First-principles data

At the r2SCAN+rVV10 level, Ta3As2Se (space group No. 189) shows an E_f of -0.62 eV per atom. At the r2SCAN meta-GGA level, the (311) surface of Mg2PtGa (space group F-43m) (remark: perhaps lowered by a distortion) shows a surface energy per unit area of 0.73 J m-2. According to r2SCAN+U, spinel MnIn2O4 has a bulk modulus K of 149 GPa. According to HSE06 with spin-orbit coupling where it matters, at 300 K, K5Na2Mg7H8F13 (space group No. 115) (carriers: holes) has a hole density-of-states effective mass (HSE06) of 1.10 m_e.